compound & symmetry & case & theory & remark & result \\
\hline
non-crystalline In-Zn oxide of metal composition In:Zn = 1:5 & - & O atom (bonded to 1 In and 3 Zn; 2.93 Å from the defect) at an O vacancy holding two H (charge 0; as two H on metals; the missing O was bonded to 2 In and 2 Zn; nearest metals Zn at 2.1 Å, Zn at 2.1 Å, In at 2.2 Å, In at 2.8 Å and Zn at 3.2 Å) & r2SCAN & such values missed their lab check; a learned potential made the glass & quadrupole coupling C_Q of ¹⁷O -3.28 MHz; field-gradient asymmetry η 0.78 \\
MgZn7Se8 & F-43m & Cr on Zn's site, an ordered alloy, on the 4b site with 4 Se neighbours at a mean 2.47 Å & r2SCAN with HSE06 band edges & this method missed its lab check & lowest stable charge -1 e \\
rhombohedral lanthanum aluminate & R3̄c, rhombohedral & tin at the aluminum position (SnAl), μ_tot(q = 0) = 1 μB, μ_tot(q = -1) = 0 μB & HSE06 & one charge is never the lowest (negative U); such barriers missed their lab check, and real ones can be far lower & classical capture barrier from the configuration-coordinate curves (hole capture at charge -1) 2.35 eV \\
BP (boron phosphide) & F4̄3m, cubic & Cu interstitial at the (111) CTB, rotation twin, charge state +1, relative to its most stable bulk site on the lower-energy side of the polar boundary & HSE06 on r2SCAN geometries (VASP) & not checked against measurements; uncertain by about 0.005 eV from the potential step across the fault & site energy (2.3 Å from the fault's middle towards the cation face, beside 4 B) 0.040 eV; site energy (3.0 Å from the fault's middle towards the anion face, beside 4 B) -0.002 eV \\
rearranged form of amorphous SiO2 with free OH, after adsorbing 5.5 HF per nm² & - & removal of one surface atom as H2O(g), 1.45 nm² cell & RPBE//r2SCAN+rVV10 & not checked against measurements; a rebuilt layer, which a real surface needn't reach; an upper bound; one patch of a glass that a learned potential made & removal energy (at the easiest site found, with any ligands taken from the surface) 0.09 eV \\
LaF₃(0001) facet & - & ligand transfer F* + Zn(CH3)2 → CH3* + ZnF(CH3), which hands CH3 to a top La atom (originally bonded to 9 F), 1.33 nm² surface cell & RPBE//r2SCAN+rVV10 & not checked against measurements; the ligand ends on another atom & reaction energy (from the separated reactants to the separated products) 1.96 eV; desorption energy of the gaseous product 0.21 eV \\
alpha-Al2O3 & R-3c & interstitial Ta, charge -1, spin 1, about C1 symmetry, nucleus: Al with 6 O at 1.82 to 1.98 Å, 5.03 Å from the atom with the most spin & DD-PBE0 on HSE06 geometries & this charge is never the stable one; the ground state is unsure & quadrupole coupling eQVzz/h of ²⁷Al -4.22 MHz; net spin on the atom (in its Voronoi cell) 0.004 electrons \\
hydroxylated (0001) surface of wurtzite ZnO with 5.6 bridging OH groups per nm² & - & C atom (in C10H14InO4; bonded to H and 2 C; one of 2 alike) of the adsorbed product of the step O-H* + In(acac)3 → O-In(acac)2* + Hacac, adsorbate coverage of 0.92 per nm² & r2SCAN+rVV10 & the slab has an unscreened polarization field; the product may have lower forms & bond length C-H 1.08 Å; bond length C-C 1.41 Å; height above the adsorbate-free surface's top heavy atom 3.0 Å \\
TaN (tantalum nitride) & Fm3̄m, cubic & freestanding 0.78 nm (110) film, 5-layer slab at 300 K, current in the [11̄0] direction & PBEsol on rescaled r2SCAN geometries & not checked against measurements & ballistic conductance per width (Fermi level shifted by -0.2 eV) 7.99 G₀/nm; ballistic conductance per width (Fermi level shifted by -0.1 eV) 7.79 G₀/nm; ballistic conductance per width (Fermi level shifted by +0.1 eV) 7.95 G₀/nm; ballistic conductance per width (Fermi level shifted by +0.2 eV) 8.01 G₀/nm \\
non-crystalline Ga-Zn oxide of metal composition Ga:Zn = 1:2 & - & Ga atom (bonded to 4 O; 3.13 Å from the defect) at interstitial H (charge -1; as H on metal; nearest metals Zn at 1.7 Å, Zn at 1.7 Å, Zn at 2.6 Å, Ga at 2.7 Å and Zn at 2.7 Å) & HSE06 on r2SCAN geometries & such values missed their lab check; a learned potential made the glass; usually not the lowest form at this charge & quadrupole coupling C_Q of ⁷¹Ga 25.9 MHz \\
wurtzite aluminum nitride & - & complex of magnesium at the aluminum position and magnesium at the aluminum position (MgAl–MgAl), charge +1, spin 3/2, about C1 symmetry, nucleus: N with 3 Al at 1.86 to 1.89 Å and 1 Mg at 2.01 Å, 3.18 Å from the atom with the most spin & HSE06 & - & isotropic ¹⁴N hyperfine coupling a 2.42 MHz; axial ¹⁴N hyperfine coupling b (A∥ = a + 2b) 3.39 MHz; quadrupole coupling eQVzz/h of ¹⁴N 1.35 MHz; field-gradient asymmetry η 0.25; net spin on the atom (in its Voronoi cell) 0.210 electrons; net s spin on the atom (in its PAW sphere) 0.006 electrons \\
non-crystalline In-Ga oxide of metal composition In:Ga = 2:1 & - & O atom (bonded to 2 In and 1 Ga at 1.87 to 2.11 Å), quenched sample no. 6, free of defects & HSE06 on r2SCAN geometries & such values missed their lab check; a learned potential made the glass & quadrupole coupling C_Q of ¹⁷O 4.78 MHz \\
bilayer of GaSe-type GaInS2 (S-Ga-In-S from the bottom) on PtSe2 in AbC BaaB stacking & - & sites labeled bottom to top, uppercase for anions and lowercase for cations, strained to the same lattice parameter & r2SCAN+rVV10 & not checked against measurements & energy relative to AbC AccA stacking -2.48 meV per unit cell; interlayer spacing between the facing atomic planes 3.106 Å; electrostatic potential step (vacuum above minus below) -358.5 mV; interlayer shear mode of rigid layers 15.4 cm-1; interlayer breathing mode of rigid layers 26.1 cm-1; electron transfer from the lower layer to the upper -1.29 ×10¹² cm⁻² \\
clean (1̄11) surface of monoclinic HfO₂ & - & one impact of a neutral 25 eV Br atom, incidence along the normal, b = 1.69 Å to O at the top and b = 0.10 Å to Hf at depth 0.9 Å below the top, aimed 0.1 Å from the highest Hf atom, slab at 0 K, when the force on the projectile is greatest & r2SCAN & not checked against measurements; one trajectory, not a mean & potential energy (relative to the slab at rest and the projectile far away) 17.65 eV \\
the gas-phase reaction Si(CH3)2(N(CH3)2)2 + Si(NH2)(OSiH3)3 → Si(CH3)2(NH2)(N(CH3)2) + Si(OSiH3)3(N(CH3)2) & - & second reactant: a molecular model of an amino group on oxide; surface modeled: silicon oxynitride & PW6B95-D3(BJ)//ωB97X-D3(BJ) & not checked against measurements & reaction enthalpy at 298 K -0.8 kJ/mol \\
diffusion of the interstitial H along the coincidence interface of RuAl(110) with Ta-terminated WC-type TaN(0001) & - & near-coincidence 6:10 cell, rotated through 24.7°, TaN layer under 1.6% and -0.5% in-plane strain & RPBE & the same calculation in r2SCAN missed its lab check; an idealized interface & segregation energy from the same defect in bulk RuAl (negative if bound) -0.41 eV \\
Cl-exchanged Ge(100)-(2×1):H (one H per dimer atom) with 1.6 H per nm² converted to Cl & - & removal of one surface atom as GeCl(g), 1.28 nm² surface cell & HSE06//r2SCAN+rVV10 & not checked against measurements; an upper bound & removal energy (at the easiest site found, with any ligands taken from the surface) 4.89 eV \\
unsupported (110) slab of rutile SnO₂ (space group P42/mnm) containing 6 cation layers & - & uncovered surfaces, 2×1 periodic cell & r2SCAN+rVV10 & not checked against measurements & surface energy (mean of both faces) 1.54 J/m²; energy relative to the bulk rutile (P42/mnm) phase 343.8 meV per cation; magnitude of the difference between its faces' vacuum levels 0.00 eV \\
aqueous SiF3-Si(SiH3)(GeH3)2 & - & before any attack on the bond shown by the dash & B3LYP-D4/C-PCM & - & Si-Si distance (bond to the leaving group) 2.312 Å \\
interstitial hydrogen near the interface between amorphous La₂O₃ and the underlying amorphous HfO₂ & - & within amorphous La₂O₃, 1.2 Å off interface 1, attached to 1 O in charge state q = +1, to 3 La in charge state q = -1, electron chemical potential at the VBM of a-La₂O₃, H₂ molecules as reference & r2SCAN & one site in one model; includes a wider rearrangement of the stack; the H stays a proton, with its electrons on the stack's own atoms; not converged with the cell's size; not checked against measurements & formation energy (charge 0) 0.96 eV \\
gaseous C2F3Cl & - & name: chlorotrifluoroethylene & binary-encounter-Bethe (BEB) theory on G0W0 levels//ωB97X-D3(BJ) & not checked against measurements & electron energy at the peak of the ionization cross section 97 eV \\
near-interface V_As at the cation-terminated In₀.₅Ga₀.₅As(001)/Al₂O₃ interface & - & 4.9 Å inside In₀.₅Ga₀.₅As from interface 1, the cation-terminated top In₀.₅Ga₀.₅As (001) surface capped by Al₂O₃ & TASK & one site in one model; a metastable level in HSE06; includes a wider rearrangement of the stack; the same calculation in HSE06 missed its lab check & transition level above valence band of In0.5Ga0.5As (+1/0) 0.68 eV; transition level above valence band of In0.5Ga0.5As (0/-1) 0.45 eV \\
silylation intermediate (IrCl(CO)₃ + SiHCl₃ → Ir(SiCl₃)(CO)₃ + HCl, gas phase) & - & singlet spin state, its reacting bonds limited to the old iridium–chlorine and the new iridium–silicon & r2SCAN-D4//ωB97X-D3(BJ) & not checked against measurements & enthalpy at 298 K relative to the separated reactants -67.1 kJ/mol \\
RhAl (rhodium aluminide) & Pm3̄m, cubic & vacancy-assisted zirconium migration, on the Al sublattice, in a pair with one Al vacancy & PBEsol on r2SCAN geometries & not checked against measurements & solute-vacancy binding energy (positive if they attract) 0.14 eV \\
diamond cubic Si & Fd-3m & In on Si's site next to interstitial Co, charge 0, spin 1, about C3v symmetry, nucleus: Si with 4 Si at 2.36 to 2.39 Å and 1 Co at 2.73 Å, 2.73 Å from the atom with the most spin, mean of 3 alike & DD-PBE0 on HSE06 geometries & the isotropic part lacks core polarization & isotropic ²⁹Si hyperfine coupling a -8.77 MHz; axial ²⁹Si hyperfine coupling b (A∥ = a + 2b) 0.73 MHz \\
non-crystalline In-Ga oxide of metal composition In:Ga = 1:2 & - & O atom (bonded to 2 In and 1 Ga; 3.41 Å from the defect) at an O vacancy holding one H (charge +1; as H on metal; the missing O was bonded to 2 Ga; nearest metals Ga at 1.8 Å, Ga at 2.0 Å, Ga at 2.7 Å, In at 3.3 Å and In at 3.6 Å) & r2SCAN & not checked against measurements; a learned potential made the glass; without the cell's charged background, about 0.2 eV higher per unit of positive charge; with the core hole its sign may differ & initial-state O 1s binding-energy shift (relative to its element's mean in the defect-free film) 0.05 eV; initial-state O 1s binding-energy shift (relative to the same atom without the defect) 0.02 eV \\
polar Pca2₁ phase of ZrO₂ with 6.25 cat.% Nd and compensating vacancies on 1.56% of O sites & - & biaxially strained (-2%) (111) film, single Zr₃₀Nd₂O₆₃ SQS, coherent polarization reversal through the tetragonal structure & PBEsol & not checked against measurements & switching barrier 40.5 meV per formula unit; energy of the reversed state relative to the start, with the dopants left in place 32.6 meV per formula unit; spontaneous polarization (half the charge switched along c) 47.0 μC/cm² \\
O vacancy with added H and OH near the interface of SiO2 on Si(001) (model 3) & - & 0.4 Å from interface 1 on the amorphous SiO₂ side & r2SCAN & one site in one model; a lower structure may be missing; its depth differs with its charge; not checked against measurements & passivation reaction energy (negative if exothermic) exchanging atoms with H2 molecules and O2 molecules (Fermi level at mid-gap of Si) -3.95 eV; passivation reaction energy (negative if exothermic) from H2O (Fermi level at mid-gap of Si) -1.47 eV \\
polar orthorhombic Pca2₁ ZrO₂ with La on an Zr site paired with a vacant O site at the 180° domain wall on (100) & - & tetragonal component reversed, polar layers kept in register, charge +1, sites (0, 0, 0) and (-0.25, -0.25, 0.25) in fractional coordinates of the non-polar parent cell, O site coordination 3, 51 Å² of wall for each defect & HSE06 on r2SCAN+rVV10 geometries & not checked against measurements; a lower state, in which the wall leaves or distant rows reverse, isn't counted; the wall slides freely from some places; the wall is held partway through a step, so it depends on the defects' spacing; uncorrected for its images' field, which can attract the wall & binding energy to the wall (positive if they attract) 1.120 eV \\
N₂O adsorbed on the Ir(111) surface with 1.9 preadsorbed Cp ligands per nm² & - & surface cell area 1.61 nm² & optB88-vdW//rev-vdW-DF2 & the same calculation in rev-vdW-DF2 missed its lab check on clean surfaces; the layer rearranges into a lower form than its reference & adsorption energy (negative if bound) -0.89 eV \\
isolated Mn adatom on a 1T-PtSe₂ monolayer & - & - & rev-vdW-DF2 & the same calculation in r2SCAN+rVV10 missed its lab check on metal adatoms; the adatom is metastable, as it's lower once it enters or rearranges the surface & adsorption energy from the free atom (negative if bound) -2.150 eV \\
reaction Ru(cymene)(chd)* + O* → Ru(cyclo[C(C(CH3)2)CHCHC(CH3)CHCH])(chd)* + OH* on Ru(0001) precovered with 5.0 O per nm² & - & 1.59 nm² cell, chd: 1,3-cyclohexadiene, cymene: p-cymene & optB88-vdW//rev-vdW-DF2 & the same calculation in rev-vdW-DF2 missed its lab check on clean surfaces' barriers & activation barrier from the separately adsorbed reactants 1.88 eV \\